We ran PBEsol on BaSmGe$_{2}$ (Cmcm, no. 63) and found that its E$_{f}$ is -0.71 eV atom⁻¹.